{"compound": "hydroxyl-covered monoclinic HfO2(-111) with OH densities of 2.3 nm⁻² (terminal) and 2.3 nm⁻² (bridging)", "system": "surface Hf atom (bonded to 6 O, and to N of the adsorbate; 1.8 Å below the adsorbate-free surface's top heavy atom; one of 2 alike) beside the adsorbed product of the step O-Hf(C5H5)(NMe2)2* + O → O-Hf(C5H5)(NMe2)(NMeCH2)* + OH (earlier: HfCp(NMe2)3 binds at O-H and loses NMe2 as HNMe2), coverage 0.76 per nm²", "method": "r²SCAN ΔSCF on r²SCAN+rVV10 geometries", "remark": "its lab check passed, but had no case like this; the product may have lower forms; less sure for a transition metal in a compound", "Hf 4f7/2 core-level shift with respect to the substrate line [eV]": -0.06, "initial-state contribution to the Hf 4f7/2 core-level shift relative to the substrate peak [eV]": 0.01, "core-hole screening contribution to the Hf 4f7/2 BE shift relative to the substrate signal [eV]": -0.07}